First-principles data

## Sn1 Ta1 Ti1, (001) thin film, thickness ≈ 7 Å, Pb substituted for the outermost Sn
PBEsol results
E_vac − EF: 3.99 eV

## S4 Se2 Ta1 W2 (space group Cm), two-dimensional structure, 1L
HISS results
remark: doubtful
E_vac − EF: 5.68 eV

## Ca4 Ga2 N1(101) slab (space group I4₁/amd), slab thickness = 9.3 Å
WC results
E_vac − EF: 1.39 eV

## MnNi5, (10-10) film, about 7 Å thick ({11-20} on the underlying hexagonal axes)
MS-B86bl results
E_vac − EF: 3.90 eV

## Cu1 Ir1, (110) thin film, ~8 Å thick ({110} of the parent tetragonal lattice)
PBEsol results
E_vac − EF: 5.30 eV

## Mo2 Nb1 Se4 Te2, tungsten-on-molybdenum substitution (W_Mo) (next to 6 Se) in a sheet, 1 in every 6 substituted
r2SCAN+rVV10 results
remark: doubtful: the cells may differ in a second way, such as a distortion that only some of them made, so their differences needn't come from the stated change
E_vac − EF: 5.38 eV

## La2Ni2Ag (space group P4/mbm), (101) surface, 10.1 Å film
HSE06 results
E_vac − EF: 2.71 eV

## Cu1 Mg3 Sr1(001) slab (space group P2₁/m), slab thickness = 13.7 Å
PBEsol results
E_vac − EF: 3.68 eV

## Al3 Hf2 Ti1(101̄0) slab (space group P6₃/mmc), slab thickness = 9.2 Å
r²SCAN results
E_vac − EF: 3.98 eV

## BaPt2Zn4 (space group P42/mnm), (100) surface, 11.8 Å film
r2SCAN+D3(BJ) results
E_vac − EF: 3.84 eV

## As3Se4 (space group R-3m), sheet, 2 layers
HISS results
E_vac − EF: 4.47 eV

## hcp Ba(0001) slab, slab thickness = 7.1 Å
LDA results
E_vac − EF: 2.60 eV
experiment: Ba (Im-3m): work function = 2.48 eV (polycrystal, photoelectric)

## ordered Hf₀.₈Ti₀.₂Zn(101) slab (space group P4/mmm), slab thickness = 12.6 Å
r²SCAN results
E_vac − EF: 3.98 eV

## Al1 Fe2(101) slab (space group I4/mmm), slab thickness = 13.6 Å
N12 results
E_vac − EF: 3.75 eV

## Al5 Ta1 Ti4(110) slab (space group P4/mmm), slab thickness = 4.0 Å
PBEsol results
E_vac − EF: 4.02 eV

## KAu3Sn3 (space group Pmmn), (001) surface, 9.3 Å film
optB86b-vdW results
E_vac − EF: 4.44 eV

## ordered InP₀.₂₅As₀.₇₅(112̄0) slab (space group R3̄m), slab thickness = 9.9 Å
r2SCAN+D3(BJ) results
E_vac − EF: 4.73 eV

## Cu7 Zn2, (101̄0) thin film, thickness ≈ 12 Å, Ag substituted for the outermost Cu
HSE06 results
remark: doubtful
E_vac − EF: 4.53 eV

## Ag1 Au8 Pd2, (110) thin film, about 8 Å thick, orientation given in the ordered crystal's axes, with nickel in place of the outermost gold
PBEsol results
E_vac − EF: 5.07 eV

## Ba1 Ge3 Pd1, (100) thin film, ~9 Å thick
HSE06 results
E_vac − EF: 3.77 eV

## Cl4 O1 Ru1 Tl1, neutral thallium monovacancy (V_Tl) in a sheet, 28-atom supercell
r2SCAN+SOC results
E_vac − EF: 6.94 eV

## Rh5 Ta4(100) slab (space group I4/mmm), slab thickness = 8.4 Å
r²SCAN results
E_vac − EF: 4.18 eV

## ordered Cd₀.₈Hg₀.₂O(100) slab (space group C2/m), slab thickness = 14.4 Å
PBEsol results
E_vac − EF: 4.74 eV

## Ag2 Al1(001) slab (space group P4/nmm), slab thickness = 12.0 Å
HSE06 results
remark: doubtful
E_vac − EF: 4.60 eV

## Ir1 Ru3(0001) slab (space group P6₃/mmc), slab thickness = 8.6 Å
vdW-DF3-opt1 results
E_vac − EF: 5.44 eV

## Ag1 Al3(101) slab (space group P4/nmm), slab thickness = 11.3 Å
LDA results
E_vac − EF: 4.42 eV

## Ag8Cu, (100) film, about 9 Å thick ({731} on the underlying cubic axes), with Au for the outermost Ag
WC results
E_vac − EF: 4.42 eV

## Gd1 P1(110) slab (space group Fm3̄m), slab thickness = 10.0 Å
HSE06 results
E_vac − EF: 3.77 eV

## Ag1 Ca1 Sr1(100) slab (space group I4mm), slab thickness = 5.7 Å
PBEsol results
E_vac − EF: 3.04 eV

## Rh1 Sn1(112̄0) slab (space group P6₃/mmc), slab thickness = 7.8 Å
LDA results
E_vac − EF: 4.70 eV

## Ag1 Br1 Cl1, neutral silver monovacancy (V_Ag) in a sheet, 36-atom supercell
HSE06 results
remark: doubtful: the run may have ended in a false, metastable or unconverged electronic or spin state
E_vac − EF: 6.72 eV

## Hg1 Pd1(001) slab (space group P2₁3), slab thickness = 13.0 Å
HSE06 results
E_vac − EF: 4.40 eV